According to rev-vdW-DF2, NH$_2$ on the 0.5 ML threefold-O (2×1) precovered W(110) surface (adsorbed without dissociation, 0.88/nm²) has a shortest bond from adsorbate N to surface W of 2.13 Å.